DFT results

Calculations on the reaction Al* + 3 F* + 2 SiBr4(g) → AlFBr2(g) + 2 SiFBr3(g) at the added Al atom (originally bonded to 5 F) on α-AlF3(01-12) with one added AlF3 unit (1.92 nm² cell) with RPBE//r2SCAN+rVV10 (remark: r2SCAN+rVV10 missed its lab check on which materials etch) yield an energy of the overall reaction per atom removed of 1.29 eV. Calculations on the reaction Zr* + 4 F* + HNMe2(g) → ZrF3(NMe2)(g) + HF(g) at the added Zr atom (originally bonded to 6 F) on β-ZrF4(100) with one extra ZrF4 unit (lateral cell area of 1.54 nm²) with r2SCAN+rVV10 (remark: this method missed its lab check on which materials etch) yield an energy of the overall reaction per atom removed of 3.16 eV. Calculations on the reaction Sn* + 4 F* + CH3OH(g) → Sn vacancy + SnF3(OCH3)(g) + HF(g) at a top Sn atom (originally bonded to 5 O and 1 F) on fluorinated rutile SnO2(110), with 9.3 F per nm² (1.29 nm² cell) with rev-vdW-DF2//r2SCAN+rVV10 (remark: r2SCAN+rVV10 missed its lab check on which materials etch; its electronic state is in doubt; sensitive to the slab's thickness) yield an energy of the overall reaction per atom removed of 4.87 eV. With ωB97M-V//r2SCAN+rVV10, we obtain for the reaction Ga* + 3 F* + Ga(NMe2)3(g) → Ga vacancy + GaF2(NMe2)(g) + GaF(NMe2)2(g) at a top Ga atom (originally bonded to 5 F) on GaF3(01-12) slab at its fivefold-coordinated site (lateral cell area of 2.01 nm²) (remark: r2SCAN+rVV10 missed its lab check on which materials etch) an energy of the overall reaction per atom removed of 4.06 eV.